Calculated properties

## LuGeTe₃ (P3̄1m)
rev-vdW-DF2 results
directional harmonic mean hole mass ⟨1/mh*⟩⁻¹: 0.244 mₑ
Voigt–Reuss–Hill shear modulus: 14.39 GPa
E_VRH: 36.13 GPa
C11: 63.04 GPa
C12: 20.98 GPa

## AlNbO₄ (P2₁2₁2)
LDA results
directional harmonic mean hole mass ⟨1/mh*⟩⁻¹: 1.400 mₑ